Computed values

| compound | space group | system | method | remark | E_f [eV per atom] |
|---|---|---|---|---|---|
| W2SeTe3 | Pm | sheet, 1 layer | optB88-vdW | - | -0.01 |
| Mg4SSeTe2 | Pmm2 | - | PET-MAD-S 1.6+D3(BJ) (machine-learned potential) | - | -1.30 |
| TiSiC2 | P6_3mc | - | DFT (PBE) | doubtful: it includes the strain energy of another functional's geometry | -0.14 |
| Pb4InMg3Na8 | P-6m2 | - | DFT (PBE) | - | -0.14 |